Within PET-OMAD-S (machine-learned potential), monoclinic GaAl3As2PSb [Pm] (+1% biaxial (001) strain at constant perpendicular cell length) is found to have an E(ε) − E(0) of 2.237 meV/atom and an avg. in-plane stress (+ = tension) of 1.487 GPa.